First-principles data

According to DFT (r2SCAN), the (001) surface of TiPd8 (I4/mmm) (7.7 Å film) has a surface energy of 1.83 J/m². At the DFT (PBEsol) level, a (11-20)-oriented surface of NiCu3Al6 (P3m1, trigonal) (4.1 Å thick) shows a surface energy of 1.37 J/m². At the hybrid DFT (HSE06) level, a (101)-oriented surface of Pt3Cu4 (I4/mmm, tetragonal) (8.2 Å thick) (remark: doubtful: it includes the strain energy of another functional's geometry) shows a surface energy of 1.81 J/m². According to DFT (r2SCAN), a (11-20)-oriented surface of Hf4AlC2Te (P-6m2, hexagonal) (6.7 Å thick) has a surface energy of 1.86 J/m². According to PBEsol+SOC, the (110) surface of RuCoCu2 (P4/mmm) (3.5 Å film) has a surface energy of 2.20 J/m². According to HISS+SOC, a (101)-oriented surface of LiLuS2 (I41/amd, tetragonal) (9.5 Å thick) (remark: doubtful: it includes the strain energy of another functional's geometry) has a surface energy of 0.55 J/m². At the DFT (PBEsol) level, a (10-10)-oriented surface of β-TeO3 (4.3 Å thick) (remark: doubtful: the cells may differ in a second way, such as a distortion that only some of them made, so their differences needn't come from the stated change) shows a surface energy of 0.63 J/m². At the DFT (PBEsol) level, a (11-20)-oriented surface of Li4BaBi2 (R-3m, rhombohedral) (12.1 Å thick) shows a surface energy of 0.63 J/m². According to DFT (PBEsol), a (11-20)-oriented surface of DyCuSi (P63/mmc, hexagonal) (6.1 Å thick) has a surface energy of 1.73 J/m². According to DFT (r2SCAN), a (110)-oriented surface of Sc4CoCu3 (P4/mmm, tetragonal) (8.9 Å thick) (remark: doubtful) has a surface energy of 1.48 J/m². According to hybrid DFT (HSE06), a (11-20)-oriented surface of Ru2Ni2Cu3 (R3m, rhombohedral) (6.4 Å thick) (remark: doubtful: it includes the strain energy of another functional's geometry) has a surface energy of 1.55 J/m². According to DFT (PBEsol), the (11-20) surface of SnSi8C (R3m) (3.8 Å film) has a surface energy of 0.73 J/m². At the hybrid DFT (HSE06) level, a (11-20)-oriented surface of RuNi2Cu (R3m, rhombohedral) (5.1 Å thick) (remark: doubtful: it includes the strain energy of another functional's geometry) shows a surface energy of 1.80 J/m². At the hybrid DFT (HSE06) level, a (101)-oriented surface of Tl2MnCl2Br4 (I4/mmm, tetragonal) (22.8 Å thick) shows a surface energy of 0.04 J/m². According to PET-OMat-S (machine-learned potential), the (100) surface of Rh4Ni3Ge (I4/mmm) (7.6 Å film) has a surface energy of 1.93 J/m². According to HSE12s, the (110) surface of Nb2Ni2GeSi (Pmc21) (9.8 Å film) (remark: doubtful: it includes the strain energy of another functional's geometry) has a surface energy of 2.73 J/m². At the mBEEF level, a (0001)-oriented surface of Au2In3 (P63/mmc, hexagonal) (6.6 Å thick) shows a surface energy of 0.56 J/m². According to vdW-DF2, a (11-20)-oriented surface of AgAlS2 (R-3m, rhombohedral) (12.3 Å thick) (remark: doubtful: it includes the strain energy of another functional's geometry) has a surface energy of 0.44 J/m². According to DFT (r2SCAN), a (010)-oriented surface of LiMnF4 (P21/c, monoclinic) (11.6 Å thick) has a surface energy of 0.48 J/m². According to r2SCAN+rVV10, a (110)-oriented surface of Cd3ZnTe4 (Pmc21, orthorhombic) (8.6 Å thick) has a surface energy of 0.46 J/m². According to EAM (force field), the (10-10) surface of CoAl5 (P-3m1) (12.1 Å film) has a surface energy of 1.18 J/m². According to MACE-MPA-0 (machine-learned potential), the (101) surface of Zr4CuGa (P4/mcc) (4.1 Å film) has a surface energy of 1.56 J/m². At the optPBE-vdW level, a (100)-oriented surface of Ca2Rh2Sb (C2/c, monoclinic) (4.8 Å thick) (remark: doubtful: it includes the strain energy of another functional's geometry) shows a surface energy of 1.15 J/m². According to r2SCAN+SOC, the (001) surface of CaLa2Zn (Immm) (12.3 Å film) has a surface energy of 0.98 J/m². According to hybrid DFT (HSE06), a (110)-oriented surface of MgRu2Al3 (P4/mmm, tetragonal) (8.7 Å thick) (remark: doubtful: it includes the strain energy of another functional's geometry) has a surface energy of 1.87 J/m². According to DFT (PBEsol), a (11-20)-oriented surface of Ag2Cu5 (R-3m, rhombohedral) (6.7 Å thick) has a surface energy of 1.42 J/m². According to BEEF-vdW, a (0001)-oriented surface of Fe2Ni7 (P-31m, trigonal) (18.1 Å thick) (remark: doubtful: it includes the strain energy of another functional's geometry) has a surface energy of 1.82 J/m². At the HISS level, a (110)-oriented surface of Pd7SnP2 (Fmmm, orthorhombic) (7.9 Å thick) (remark: doubtful: it includes the strain energy of another functional's geometry) shows a surface energy of 1.07 J/m². At the DFT-LDA level, the (010) surface of Hg2Zn2STe3 (Cm) (10.8 Å film) (remark: doubtful: it includes the strain energy of another functional's geometry) shows a surface energy of 0.27 J/m². At the hybrid DFT (HSE06) level, a (110)-oriented surface of CaScAu4 (P4/mmm, tetragonal) (10.1 Å thick) (remark: doubtful: it includes the strain energy of another functional's geometry) shows a surface energy of 0.79 J/m². At the hybrid DFT (HSE06) level, a (001)-oriented surface of Fe2GeO5 (Cmcm, orthorhombic) (14.2 Å thick) (remark: doubtful: it includes the strain energy of another functional's geometry) shows a surface energy of 1.47 J/m². At the PET-MAD-S 1.6 (machine-learned potential) level, a (10-10)-oriented surface of LiRhSe2 (P-3m1, trigonal) (16.3 Å thick) shows a surface energy of 0.79 J/m².